Within r²SCAN, LaMg$_3$Ag$_2$ [P6/mmm] is found to have a ⟨q$_{Bader}$⟩(La) of 1.35 e, a ⟨q$_{Bader}$⟩(Mg) of 1.22 e and a ⟨q$_{Bader}$⟩(Ag) of -2.50 e.

BaLuSi4N7 [P63mc] was studied in r2SCAN shifted to the HSE06 gap, where its photon energy at which the direct absorption coefficient reaches 1 μm⁻¹ equals 4.62 eV, its theoretical optical absorption onset relative to E$_g$ equals 0.36 eV, its photon energy at which the direct absorption coefficient reaches 10 μm⁻¹ equals 5.27 eV, its optical absorption coefficient for vertical transitions at a wavelength of 589 nm equals 0.00 per μm and its maximum theoretical PV efficiency for a 0.5-micrometer-thick absorber (direct absorption only) equals 0.0 %.

Within r²SCAN, Sc$_3$AuAl$_3$Ge$_2$ [P-62m] is found to have an ε$_2$^inter(0.5 eV) of 48, an ε$_2$^inter(0.75 eV) of 30, an ε$_2$^inter(1 eV) of 29, an ε$_2$^inter(1.25 eV) of 22, an ε$_2$^inter(1.5 eV) of 24 and an ε$_2$^inter(2 eV) of 20.

Within r²SCAN, ordered Hf$_{0.25}$Zr$_{0.75}$ [Imm2] is found to have a distance between the nearest hafnium and zirconium atoms of 3.16 Å and a shortest Zr–Zr bond length of 3.16 Å.